Computed values

* Ga3AlAs2PSb (space group Pm): GFN1-xTB (tight binding) max. Γ phonon freq. (computed cell) 371.4 1/cm, mixing enthalpy with respect to R3m Ga3AlAs3Sb and R3m Ga3AlP3Sb -12.57 meV per atom
* ordered In0.5Ga0.5As0.5P0.5 (space group Pmn21): DFT (PBEsol) max. Γ phonon freq. (computed cell) 349.1 1/cm
* Ge: GFN1-xTB (tight binding) max. Γ phonon freq. (computed cell) 219.4 1/cm
* zinc-blende SnC (space group F-43m): PET-OMat-S (machine-learned potential) max. Γ phonon freq. (computed cell) 618.3 1/cm
* cubic AlP: PET-OMAD-S (machine-learned potential) max. Γ phonon freq. (computed cell) 431.4 1/cm
* Y2ScGaAlN5 (space group Cm): PET-OMAD-S (machine-learned potential) max. Γ phonon freq. (computed cell) 649.6 1/cm
* ordered Mg0.5Cd0.5O (space group P4/mmm): MACE-MPA-0 (machine-learned potential) max. Γ phonon freq. (computed cell) 473.9 1/cm, mixing enthalpy with respect to Fm-3m CdO and Fm-3m MgO 135.3 meV per atom
* Mg2HfTiO6 (space group R3m): MACE-MPA-0 (machine-learned potential) max. Γ phonon freq. (computed cell) 836.8 1/cm
* ordered Ba0.5Sr0.5TiO3 (space group Fm-3m): DFT (PBE) max. Γ phonon freq. (computed cell) 749.5 1/cm
* BaSr2PbO (space group P4/mmm): DFT (PBE) max. Γ phonon freq. (computed cell) 226.8 1/cm, mixing enthalpy with respect to Pm-3m Ba3PbO and Pm-3m Sr3PbO 20.58 meV per atom
* AcOBr (space group P4/nmm): DFT (r2SCAN) max. Γ phonon freq. (computed cell) 478.6 1/cm
* In4SbAs3 (space group P-43m): DFT (PBEsol) (remark: doubtful) max. Γ phonon freq. (computed cell) 203.6 1/cm